Simulation summary

According to MACE-MPA-0 (machine-learned potential), Mo (Fm-3m) has an energy relative to bcc of 421.0 meV/atom.